DFT results

Q: What does DFT-HSE06 give for TlAl2Br8 (space group C2/m)?
A: The theoretical E_g is 0.26 eV.

Q: What does r2SCAN shifted to the HSE06 gap + spin-orbit coupling give for monoclinic LiCaUN3 (space group No. 11)?
A: The refractive index at 589 nm at 31° to the c axis is 2.38, the index of refraction at 589 nm along a principal axis tilted 43° from a is 2.67 and the RI at 589 nm (along b) is 2.89.

Task: estimate the DFT-r2SCAN result for orthorhombic Y6Ni2Sb (space group No. 71).
Answer: Im ε_inter at ħω = 3 eV 12 and Im ε_inter at ħω = 5 eV 6.0

Task: estimate the DFT-r2SCAN result for monoclinic ordered SrHf0.5Zr0.5P2 (space group No. 10) (remark: metallic, and in good metals electrons carry most of the heat).
Answer: ratio of bulk to shear moduli (K/G) 1.47, longitudinal wave velocity 5.51 km s⁻¹, transverse sound velocity 3.30 km s⁻¹, v_m 3.65 km s⁻¹, Debye temperature 382 K and minimum lattice contribution to the thermal conductivity 0.83 W/mK

Q: What does r2SCAN+rVV10 give for triclinic C24H18Cl2N2PdS2 (space group No. 2)?
A: The N–H nearest-neighbor distance is 1.02 Å, the H–C nearest-neighbor distance is 1.08 Å, the closest C–C contact distance is 1.38 Å, the N–C nearest-neighbor distance is 1.38 Å, the C–S nearest-neighbor distance is 1.75 Å and the H–Cl nearest-neighbor distance is 2.31 Å.

Q: What does r2SCAN+rVV10 give for orthorhombic Cu2GeTe3 (space group No. 44)?
A: The Re(ε) at 633 nm is 8.6 and the ε_2 at 633 nm is 6.3.

Task: estimate the DFT-r2SCAN result for YCuAuSi2 (space group I-4m2).
Answer: closest Si–Si contact distance 2.31 Å, Au–Si nearest-neighbor distance 2.47 Å, Cu–Si nearest-neighbor distance 2.47 Å and Y–Si nearest-neighbor distance 3.10 Å

Task: estimate the DFT-HSE06 result for orthorhombic Ca2Sb2O7 (space group No. 74).
Answer: theoretical minimum direct band gap 4.09 eV, theoretical band gap in the presence of spin-orbit coupling 3.79 eV and theoretical smallest direct gap including spin–orbit coupling (SOC) 4.09 eV
Measurements on it find a band gap of 3.6 eV (powder).